Pu2NaRb3Se6 (C2/m) by HSE06 -> calculated minimum vertical gap between the valence and conduction bands 1.53 eV
C6H5O7PSSn2 (P-1) by HSE06 -> calculated minimum vertical gap between the valence and conduction bands 4.27 eV, bandgap calculated with spin–orbit coupling (SOC) 4.18 eV, calculated minimum direct band gap with spin-orbit coupling 4.26 eV
YPbNaBr6 (P-31c) by r2SCAN+rVV10 -> calculated minimum vertical gap between the valence and conduction bands 3.89 eV, bandgap calculated with spin–orbit coupling (SOC) 2.96 eV
WPrN3 (R3c) by HSE06 (remark: 4f levels left out) -> calculated minimum vertical gap between the valence and conduction bands 2.38 eV, bandgap calculated with spin–orbit coupling (SOC) 1.99 eV, calculated minimum direct band gap with spin-orbit coupling 2.23 eV
C22H17P (P21) by HSE06 -> calculated minimum vertical gap between the valence and conduction bands 2.61 eV, bandgap calculated with spin–orbit coupling (SOC) 2.55 eV
wolframite-type W2ScNaO8 by HSE06 -> calculated minimum vertical gap between the valence and conduction bands 4.83 eV, bandgap calculated with spin–orbit coupling (SOC) 4.76 eV, calculated minimum direct band gap with spin-orbit coupling 4.81 eV
InSiTe3 (P-31m) by GW (G0W0 from r2SCAN) -> calculated minimum vertical gap between the valence and conduction bands 1.34 eV, QP weight at the VBM 0.76, spectral weight of the quasiparticle peak at the CBM 0.78, bandgap calculated with spin–orbit coupling (SOC) 0.95 eV, calculated minimum direct band gap with spin-orbit coupling 1.32 eV
AlCdSbS (R3m) by HSE06 -> calculated minimum vertical gap between the valence and conduction bands 1.05 eV, bandgap calculated with spin–orbit coupling (SOC) 0.84 eV, calculated minimum direct band gap with spin-orbit coupling 0.84 eV
C6H8N6 (C2/c) by HSE06 -> calculated minimum vertical gap between the valence and conduction bands 4.72 eV, bandgap calculated with spin–orbit coupling (SOC) 4.60 eV
Ba3V4P6O24 (P2_1) by HSE06 -> calculated minimum vertical gap between the valence and conduction bands 3.09 eV
C12H14Cl2N2Sn (P2_1/c) by HSE06 -> calculated minimum vertical gap between the valence and conduction bands 3.62 eV, bandgap calculated with spin–orbit coupling (SOC) 3.58 eV, calculated minimum direct band gap with spin-orbit coupling 3.62 eV
C28H20Cl6N4 (P-1) by r2SCAN+rVV10 -> calculated minimum vertical gap between the valence and conduction bands 1.73 eV
rock-salt LiBr by GW (G0W0 from r2SCAN) -> calculated minimum vertical gap between the valence and conduction bands 7.76 eV, QP weight at the VBM 0.82, spectral weight of the quasiparticle peak at the CBM 0.85, bandgap calculated with spin–orbit coupling (SOC) 7.59 eV, calculated minimum direct band gap with spin-orbit coupling 7.59 eV [observed: band gap = 7.9 eV, band gap = 7.95 eV (NaCl structure)]
ZnRbSbCl6 (P312) by HSE06 -> calculated minimum vertical gap between the valence and conduction bands 4.31 eV, bandgap calculated with spin–orbit coupling (SOC) 4.02 eV, calculated minimum direct band gap with spin-orbit coupling 4.02 eV
Rb6Cl5F (C2/m) by HSE06 -> calculated minimum vertical gap between the valence and conduction bands 6.31 eV, bandgap calculated with spin–orbit coupling (SOC) 6.28 eV
RaFeF6 (C2/m) by HSE06 -> calculated minimum vertical gap between the valence and conduction bands 2.03 eV, bandgap calculated with spin–orbit coupling (SOC) 1.92 eV
C9H6N2OS2 (P-1) by r2SCAN+rVV10 -> calculated minimum vertical gap between the valence and conduction bands 2.01 eV
(NH4)2Cu2P6O18·8H2O (P-1) by r2SCAN+rVV10 -> calculated minimum vertical gap between the valence and conduction bands 1.48 eV
Y3GaSe6 (Cmc21) by HSE06 -> calculated minimum vertical gap between the valence and conduction bands 2.42 eV, bandgap calculated with spin–orbit coupling (SOC) 2.33 eV
CdLu2Se4 (Fd-3m) by HSE06 -> calculated minimum vertical gap between the valence and conduction bands 1.51 eV, bandgap calculated with spin–orbit coupling (SOC) 1.34 eV, calculated minimum direct band gap with spin-orbit coupling 1.34 eV
NpScCaO6 (P-31c) by HSE06 -> calculated minimum vertical gap between the valence and conduction bands 3.07 eV, bandgap calculated with spin–orbit coupling (SOC) 2.75 eV, calculated minimum direct band gap with spin-orbit coupling 2.75 eV
C14H13N3O7 (P-1) by HSE06 -> calculated minimum vertical gap between the valence and conduction bands 3.02 eV, bandgap calculated with spin–orbit coupling (SOC) 2.99 eV
EuTlPS4 (Pnma) by HSE06 -> calculated minimum vertical gap between the valence and conduction bands 1.61 eV
CsCrTe2 (R3m) by r2SCAN+rVV10 -> calculated minimum vertical gap between the valence and conduction bands 1.31 eV, bandgap calculated with spin–orbit coupling (SOC) 0.50 eV
Bi2CaSe4 (Cmcm) by HSE06 -> calculated minimum vertical gap between the valence and conduction bands 1.33 eV, bandgap calculated with spin–orbit coupling (SOC) 0.35 eV, calculated minimum direct band gap with spin-orbit coupling 0.35 eV
Sn2KCsO3 (R-3m) by HSE06 -> calculated minimum vertical gap between the valence and conduction bands 1.74 eV, bandgap calculated with spin–orbit coupling (SOC) 1.65 eV, calculated minimum direct band gap with spin-orbit coupling 1.65 eV
C24H18Cl2N4O2 (P-1) by HSE06 -> calculated minimum vertical gap between the valence and conduction bands 1.97 eV, bandgap calculated with spin–orbit coupling (SOC) 1.97 eV
AlCuCa2O5 (Ima2) by HSE06 -> calculated minimum vertical gap between the valence and conduction bands 1.43 eV
U3KO9 (Cmmm) by HSE06 -> calculated minimum vertical gap between the valence and conduction bands 2.80 eV
SnMnLiS4 (Imma) by HSE06 -> calculated minimum vertical gap between the valence and conduction bands 1.14 eV, bandgap calculated with spin–orbit coupling (SOC) 1.00 eV
La2PbBr2 (R-3m) by HSE06 -> calculated minimum vertical gap between the valence and conduction bands 0.83 eV, bandgap calculated with spin–orbit coupling (SOC) 0.18 eV, calculated minimum direct band gap with spin-orbit coupling 0.71 eV
MgRbPO4 (Pnma) by HSE06 -> calculated minimum vertical gap between the valence and conduction bands 6.00 eV, bandgap calculated with spin–orbit coupling (SOC) 6.00 eV